Within r²SCAN, the neutral Oᵢ defect in CdTiTeO₆ [P312] (simulation box of 27 atoms) is found to have a computed widest gap near the Fermi level of 2.345 eV and a computed gap between filled and empty levels of 2.345 eV.
Within DD-RSH-CAM, the Ge_P defect in Al₄PAs₃ [I4̄2m] (1 out of 5) is found to have a computed widest gap near the Fermi level of 1.378 eV.
Within HSE, the Au_Ag defect in AgAs₂ [P2₁/c] (1 out of 8) is found to have a computed widest gap near the Fermi level of 0.842 eV and a computed gap between filled and empty levels of 0.842 eV.
The As_S defect in HgZnC₄N₄S₄ [P1] (1 out of 8) was studied in r2SCAN+D3(BJ)-ATM (remark: doubtful: it relaxed to a cell whose proportions differ from the given one's by over 8%), where its computed widest gap near the Fermi level equals 1.208 eV and its computed gap between filled and empty levels equals 1.195 eV.